Computed values

We ran r2SCAN meta-GGA on the F–vacancy complex (F_O–V_Hf) in monoclinic HfO₂ (q = -3, 3-fold coordinated O site, host O–Hf bond lengths 2.04–2.14 Å) (remark: such values missed their lab check) and found that its initial-state O 1s BE shift vs. pristine bulk (one atom at 3.3 Å from the defect center, lower-valued of 2 distinct environments there) is -0.54 eV, its O 1s BE shift vs. defect-free bulk in the initial-state approximation (single atom 3.3 Å from the defect centre, higher-valued of 2 environments at this distance) is -0.44 eV, its initial-state chemical shift of the oxygen 1s binding energy, referenced to the perfect host, for the atom with the 3rd highest value among 3 distinct kinds located 3.5 Å from the centre of the defect is -1.17 eV, its O 1s BE(defective) − BE(pristine), initial state only, single atom, 2nd highest value of 3 kinds of site at 3.5 Å from the defect centre is -0.49 eV, its initial-state O 1s core-level binding-energy shift relative to the perfect crystal (single atom 3.5 Å from the defect center, highest value among 3 inequivalent sites at that distance) is -0.40 eV and its initial-state O 1s core-level binding energy shift relative to the pristine crystal for an atom 3.6 Å from the defect center is -0.39 eV.
When the C–H complex (C_O–Hᵢ) in c-In₂O₃ (charge state -1) is calculated with r2SCAN meta-GGA (remark: such values missed their lab check), the initial-state O 1s core-level binding energy shift relative to the pristine crystal for an atom 2.5 Å from the defect center is -0.54 eV, the initial-state O 1s core-level binding energy shift relative to the pristine crystal for an atom 2.8 Å from the defect center is -0.72 eV, the initial-state O 1s core-level binding-energy shift relative to the perfect crystal, averaged over 2 atoms 2.9 Å from the defect center is -0.47 eV, the initial-state O 1s BE shift vs. pristine bulk (one atom at 3.4 Å from the defect center, lower-valued of 2 distinct environments there) is -0.58 eV and the mean O 1s BE shift vs. defect-free bulk in the initial-state approximation (2 atoms 3.4 Å from the defect centre, higher-valued of 2 groups at this distance) is -0.49 eV.
We ran r2SCAN meta-GGA on Sc on Si's site in alpha-quartz SiO2 (space group P3221) (charge -1) (remark: such values missed their lab check) and found that its initial-state O 1s core-level binding-energy shift relative to the perfect crystal, averaged over 4 atoms 1.9 Å from the defect center is -2.26 eV, its initial-state O 1s BE shift vs. pristine bulk (one atom at 3.5 Å from the defect center, lower-valued of 2 distinct environments there) is -0.84 eV, its mean O 1s BE shift vs. defect-free bulk in the initial-state approximation (2 atoms 3.5 Å from the defect centre, higher-valued of 2 groups at this distance) is -0.66 eV, its average initial-state O 1s core-level shift (CLS, binding-energy scale) from pristine bulk for 2 atoms in the shell 3.6 Å from the defect center, lower in value of the shell's 2 environments is -0.91 eV, its O 1s BE shift vs. defect-free bulk in the initial-state approximation (single atom 3.6 Å from the defect centre, higher-valued of 2 environments at this distance) is -0.84 eV and its initial-state O 1s core-level binding energy shift relative to the pristine crystal for an atom 4.0 Å from the defect center is -0.69 eV.
We ran r2SCAN meta-GGA on Sc on Hf's site in HfZrO4 (space group Pc) (polar orthorhombic phase, Hf and Zr in alternate (001) planes, charge -1) (remark: such values missed their lab check) and found that its initial-state O 1s core-level binding-energy shift relative to the perfect crystal, averaged over 2 atoms 2.1 Å from the defect center is -0.37 eV, its initial-state O 1s BE shift vs. pristine bulk (one atom at 2.2 Å from the defect center, lower-valued of 2 distinct environments there) is -0.39 eV, its mean O 1s BE shift vs. defect-free bulk in the initial-state approximation (2 atoms 2.2 Å from the defect centre, higher-valued of 2 groups at this distance) is -0.31 eV, its initial-state O 1s core-level binding-energy shift relative to the perfect crystal, averaged over 2 atoms 2.3 Å from the defect center is -0.31 eV, its initial-state O 1s core-level binding energy shift relative to the pristine crystal for an atom 3.3 Å from the defect center is -0.14 eV and its initial-state O 1s core-level binding energy shift relative to the pristine crystal for an atom 3.5 Å from the defect center is -0.15 eV.
When the H–O complex (Hᵢ–Oᵢ) in monoclinic Ga₂O₃ (q = +1, 3-fold coordinated O site, host O–Ga bond lengths 1.84–1.94 Å) is calculated with r2SCAN meta-GGA (remark: such values missed their lab check), the initial-state O 1s core-level binding energy shift relative to the pristine crystal for an atom 0.7 Å from the defect center is 1.68 eV, the initial-state O 1s core-level binding energy shift relative to the pristine crystal for an atom 1.7 Å from the defect center is 1.75 eV, the initial-state O 1s core-level binding energy shift relative to the pristine crystal for an atom 1.9 Å from the defect center is 2.23 eV, the initial-state O 1s core-level binding energy shift relative to the pristine crystal for an atom 2.5 Å from the defect center is 0.19 eV, the initial-state O 1s core-level binding energy shift relative to the pristine crystal for an atom 2.6 Å from the defect center is 0.24 eV and the initial-state O 1s core-level binding energy shift relative to the pristine crystal for an atom 2.8 Å from the defect center is 0.53 eV.
We ran r2SCAN meta-GGA on the N–vacancy complex (N_O–V_O) in cuprite (Cu₂O) (charge state -1) (remark: such values missed their lab check) and found that its initial-state O 1s core-level binding-energy shift relative to the perfect crystal, averaged over 3 atoms 3.3 Å from the defect center is -0.66 eV and its initial-state O 1s core-level binding energy shift relative to the pristine crystal for an atom 5.2 Å from the defect center is -0.55 eV.
When the C–Cl complex (C_O–Cl_O) in α-Al₂O₃ (charge state +1) is calculated with r2SCAN meta-GGA (remark: such values missed their lab check), the initial-state O 1s core-level binding energy shift relative to the pristine crystal for an atom 2.4 Å from the defect center is -0.24 eV, the initial-state O 1s BE shift vs. pristine bulk (one atom at 2.5 Å from the defect center, lower-valued of 2 distinct environments there) is 0.27 eV, the O 1s BE shift vs. defect-free bulk in the initial-state approximation (single atom 2.5 Å from the defect centre, higher-valued of 2 environments at this distance) is 0.35 eV, the initial-state O 1s core-level binding energy shift relative to the pristine crystal for an atom 2.6 Å from the defect center is 0.35 eV, the initial-state O 1s core-level binding energy shift relative to the pristine crystal for an atom 3.1 Å from the defect center is 0.47 eV and the initial-state O 1s core-level binding energy shift relative to the pristine crystal for an atom 3.2 Å from the defect center is 0.59 eV.
We ran r2SCAN meta-GGA on the C–Cl complex (C_O–Cl_O) in m-ZrO₂ (charge state -1, at two O sites coordinated by 4 Zr at 2.15–2.27 Å and 3 Zr at 2.05–2.16 Å, respectively) (remark: such values missed their lab check) and found that its initial-state O 1s core-level binding energy shift relative to the pristine crystal for an atom 3.3 Å from the defect center is -0.10 eV, its initial-state O 1s core-level binding energy shift relative to the pristine crystal for an atom 3.9 Å from the defect center is -0.24 eV, its initial-state O 1s core-level binding energy shift relative to the pristine crystal for an atom 4.0 Å from the defect center is -0.09 eV and its initial-state O 1s core-level binding energy shift relative to the pristine crystal for an atom 5.2 Å from the defect center is -0.40 eV.
We ran r2SCAN meta-GGA on the N–Sn complex (N_O–Sn_Ga) in InGaZnO₄ (space group P2/m, no. 10) (Ga/Zn row ordering, q = 0, O site with 2 × Ga at 1.88–2.15 Å and 2 × Zn at 1.97 Å) (remark: such values missed their lab check) and found that its initial-state O 1s core-level binding-energy shift relative to the perfect crystal, averaged over 2 atoms 4.0 Å from the defect center is -0.04 eV and its initial-state O 1s core-level binding-energy shift relative to the perfect crystal, averaged over 2 atoms 4.6 Å from the defect center is -0.07 eV.
We ran r2SCAN meta-GGA on Hf at the Ti position in rutile (TiO₂) (charge state 0) (remark: such values missed their lab check) and found that its initial-state O 1s core-level binding-energy shift relative to the perfect crystal, averaged over 2 atoms 2.0 Å from the defect center is -0.10 eV, its initial-state O 1s core-level binding-energy shift relative to the perfect crystal, averaged over 4 atoms 2.1 Å from the defect center is -0.15 eV, its initial-state O 1s core-level binding-energy shift relative to the perfect crystal, averaged over 4 atoms 3.5 Å from the defect center is -0.03 eV and its initial-state O 1s core-level binding-energy shift relative to the perfect crystal, averaged over 3 atoms 3.6 Å from the defect center is -0.05 eV.
We ran r2SCAN meta-GGA on the N–N complex (N_O–N_O) in rutile GeO₂ (space group P4₂/mnm, no. 136) (charge state +2) (remark: such values missed their lab check) and found that its initial-state O 1s core-level binding energy shift relative to the pristine crystal for an atom 2.6 Å from the defect center is 0.50 eV, its initial-state O 1s core-level binding energy shift relative to the pristine crystal for an atom 2.7 Å from the defect center is 0.38 eV, its initial-state Ge 2p core-level binding energy shift relative to the pristine crystal for an atom 2.9 Å from the defect center is 0.90 eV, its initial-state chemical shift of the oxygen 1s binding energy, referenced to the perfect host, for the atom with the 3rd highest value among 3 distinct kinds located 3.2 Å from the centre of the defect is 0.94 eV, its O 1s BE(defective) − BE(pristine), initial state only, single atom, 2nd highest value of 3 kinds of site at 3.2 Å from the defect centre is 1.16 eV and its initial-state O 1s core-level binding-energy shift relative to the perfect crystal (single atom 3.2 Å from the defect center, highest value among 3 inequivalent sites at that distance) is 1.39 eV.
We ran r2SCAN meta-GGA on an O vacancy in A-type La₂O₃ (charge state 0, at the O site with 6 La neighbors at 2.73 Å) (remark: such values missed their lab check) and found that its initial-state O 1s core-level binding-energy shift relative to the perfect crystal, averaged over 6 atoms 3.1 Å from the defect center is 0.02 eV, its initial-state O 1s core-level binding energy shift relative to the pristine crystal for an atom 3.9 Å from the defect center is 0.00 eV, its initial-state O 1s core-level binding-energy shift relative to the perfect crystal, averaged over 3 atoms 4.0 Å from the defect center is 0.00 eV and its initial-state O 1s core-level binding-energy shift relative to the perfect crystal, averaged over 2 atoms 5.1 Å from the defect center is 0.06 eV.